crystal	symmetry	case	method	remark	result
TiMoReS6	Cm	2D sheet, 2L	rVV10	-	DOS within ~0.2 eV of E_F 0.215 states/eV per atom
Ag3Cu2	P4/mmm	-	DFT-PBEsol	-	DOS within ~0.2 eV of E_F 0.293 states/eV per atom
(001) TiNb2Ge6 surface	C222	film thickness 20.3 Å	DFT-r2SCAN	-	DOS within ~0.2 eV of E_F 0.556 states/eV per atom
(10-10) Co5Pd surface	P-3m1	film thickness 6.6 Å	DFT-r2SCAN	-	DOS within ~0.2 eV of E_F 0.878 states/eV per atom; spin polarisation near the Fermi level -66.66 %; largest on-site spin moment 2.173 Bohr magnetons
Y2CuAl3	P3m1	-	HISS	-	DOS within ~0.2 eV of E_F 0.288 states/eV per atom
(110) Zr2FeIn surface	P4/mmm	film thickness 4.4 Å	DFT-PBEsol	doubtful	DOS within ~0.2 eV of E_F 0.941 states/eV per atom; largest on-site spin moment 0.000 Bohr magnetons
(11-20) ScAuIn surface	P6_3/mmc	film thickness 9.5 Å	DFT-HSE06	-	DOS within ~0.2 eV of E_F 0.548 states/eV per atom
(100) TiAgIn surface	C2/m	film thickness 14.3 Å	BEEF-vdW	-	DOS within ~0.2 eV of E_F 0.803 states/eV per atom; spin polarisation near the Fermi level 2.01 %; largest on-site spin moment 0.877 Bohr magnetons
SrRhCoAs2	I-4m2	(100) surface, 5.9 Å film	HSE12	-	DOS within ~0.2 eV of E_F 0.315 states/eV per atom
kotulskite (PdTe)	-	(10-10) slab, film thickness 7.2 Å	DFT-r2SCAN	doubtful	DOS within ~0.2 eV of E_F 0.489 states/eV per atom
TaPt2	Cmcm	-	DFT-r2SCAN	-	DOS within ~0.2 eV of E_F 0.352 states/eV per atom
(110) Cr4Al surface	I4/m	film thickness 13.6 Å	HSE03	-	DOS within ~0.2 eV of E_F 0.428 states/eV per atom
(100) Ru2AlP surface	Cmcm	film thickness 6.1 Å	DFT-r2SCAN	doubtful	DOS within ~0.2 eV of E_F 0.607 states/eV per atom
(100) LaPt2Zn2 surface	I4/mmm	film thickness 4.0 Å	DFT-PBEsol	doubtful	DOS within ~0.2 eV of E_F 0.446 states/eV per atom
(100) Zr6PtPd surface	I4/mmm	film thickness 11.7 Å	DFT-PBEsol	-	DOS within ~0.2 eV of E_F 0.957 states/eV per atom
Zr2NbIn	P4/mmm	-	HSE12s+SOC	-	DOS within ~0.2 eV of E_F 0.827 states/eV per atom; avg. Fermi velocity v_F 4.024 10⁵ m/s
Y3ZnGa3Ge2	P-62m	-	vdW-DF2	-	DOS within ~0.2 eV of E_F 0.367 states/eV per atom
SrNi2Ga2	-	(101)-cut slab, ca. 12 Å thick, in the ordered crystal's own setting	DFT-HSE06	-	DOS within ~0.2 eV of E_F 0.413 states/eV per atom
(110) Hf2MoPd surface	P4/mmm	film thickness 4.7 Å	DFT-PBEsol	-	DOS within ~0.2 eV of E_F 1.225 states/eV per atom
(100) CaCuSn surface	P4/nmm	film thickness 11.1 Å	r2SCAN+D3(BJ)-ATM	-	DOS within ~0.2 eV of E_F 0.346 states/eV per atom
(100) Au2Zn3 surface	Fdd2	film thickness 4.6 Å	r2SCAN+D4	-	DOS within ~0.2 eV of E_F 0.357 states/eV per atom
(10-10) TiAl2 surface	P6_3/mmc	film thickness 8.8 Å	BEEF-vdW	-	DOS within ~0.2 eV of E_F 0.737 states/eV per atom
Ca2YAu2AgIn3	Amm2	-	DFT-r2SCAN	doubtful	DOS within ~0.2 eV of E_F 0.510 states/eV per atom
full-Heusler ScPd2Sn	-	-	DFT-HSE06	-	DOS within ~0.2 eV of E_F 0.358 states/eV per atom; avg. Fermi velocity v_F 6.653 10⁵ m/s
(001) BaIrAs2 surface	Cmcm	film thickness 4.5 Å	DFT-PBEsol	-	DOS within ~0.2 eV of E_F 0.486 states/eV per atom
WTaAs3	C2/m	-	r2SCAN+SOC	-	DOS within ~0.2 eV of E_F 0.365 states/eV per atom
Rh5Ge3	-	(100) film, about 14 Å thick, with Pt for the outermost Rh	DFT-PBEsol	-	DOS within ~0.2 eV of E_F 0.624 states/eV per atom
(100) Hf2Rh2Au surface	P4/mbm	film thickness 3.7 Å	HLE17	-	DOS within ~0.2 eV of E_F 1.525 states/eV per atom
Co8Ga	I4/mmm	-	DFT-PBEsol	-	DOS within ~0.2 eV of E_F 1.011 states/eV per atom; spin polarisation near the Fermi level -58.70 %; Hill-averaged shear modulus G_H 101.2 GPa; E_VRH 263.9 GPa; elastic constant C11 373.4 GPa; elastic constant C12 113.8 GPa
ZrMoS2Te2	Cm	-	DFT (LDA)	-	DOS within ~0.2 eV of E_F 0.726 states/eV per atom
(10-10) Ti2CuAl3 surface	P6_3/mmc	film thickness 8.9 Å	DFT-r2SCAN	-	DOS within ~0.2 eV of E_F 0.622 states/eV per atom; spin polarisation near the Fermi level -14.72 %; largest on-site spin moment 0.892 Bohr magnetons
Nb2Cu	-	(101)-cut slab, slab thickness of about 8 Å	MGGAC	-	DOS within ~0.2 eV of E_F 1.185 states/eV per atom